Computed values

We ran r²SCAN+rVV10 on the reaction Si-H* + ZrCp(NMe2)3 → Si-Zr(C5H5)(NMe2)2* + HNMe2 (ligand exchange on a hydrogen-ended surface) on H-terminated Si0.5Ge0.5(100)-(2×1) with one H per dimer atom (periodic surface cell, 1.22 nm²) (remark: one random arrangement of the alloy) and found that its Zr-Si bond length of the newly formed bond in the product is 2.85 Å.